Simulation summary

We ran DD-PBE0 on HSE06 geometries on the complex formed by a missing N atom and a missing Si atom (v_N–v_Si) in β-trisilicon tetranitride (charge 0, spin 1/2, on the N site with 3 Si at a mean 1.73 Å, about Cs symmetry, nucleus: N with 3 Si at 1.70 to 1.75 Å, 2.7 Å from the atom with the most spin, mean of 2 alike) and found that its ¹⁴N isotropic hyperfine coupling constant is 6.56 MHz, its dipolar hyperfine coupling T of ¹⁴N (A∥ = A_iso + 2T) is 2.64 MHz, its ¹⁴N quadrupole coupling constant e²qQ/h is -2.24 MHz and its site spin magnetisation (Voronoi-cell integration) is 0.045 electrons.